First-principles data

Task: estimate the PET-OMAD-S (machine-learned potential) result for Ge_Sn (site 1 of 3) in Sn4ZnPd3La2 in C222 (sublattice concentration 1/12).
Answer: substitution energy E_sub 0.09 eV

Q: What does SevenNet-0 (machine-learned potential) give for Pd_Rh in RhScLiSb in F-43m (sublattice concentration 1/8)?
A: The substitution energy E_sub is 0.03 eV.

Q: What does MS-B86bl give for Mg substituting for Mo (10-fold site) in MoAl4 in Cm (1 in 6) (remark: doubtful: it includes the strain energy of another functional's geometry)?
A: The substitution energy E_sub is 2.13 eV.

Q: What does DFT-PBEsol give for S_B in Ni2B in I4/mcm (sublattice concentration 1/8)?
A: The substitution energy E_sub is 1.12 eV.

Q: What does optB88-vdW give for Cd substituting for Ca in Ca2MgPd4Sb3 in P-4m2 (1 in 8) (remark: doubtful: it includes the strain energy of another functional's geometry)?
A: The substitution energy E_sub is 2.42 eV.

Task: estimate the r2SCAN+rVV10 result for Fe_Si in Ni2HfSi2 in I4/mmm (sublattice concentration 1/10) (remark: doubtful: it includes the strain energy of another functional's geometry).
Answer: substitution energy E_sub 2.51 eV

Q: What does SCAN+rVV10 give for K_Mo in MoP in P3m1 (sublattice concentration 1/18) (remark: doubtful: it includes the strain energy of another functional's geometry)?
A: The substitution energy E_sub is 5.36 eV.

Task: estimate the BEEF-vdW result for K substituting for Ba in cubic BaFeO3 in Pm-3m (1 in 8) (remark: doubtful: it includes the strain energy of another functional's geometry).
Answer: substitution energy E_sub 4.17 eV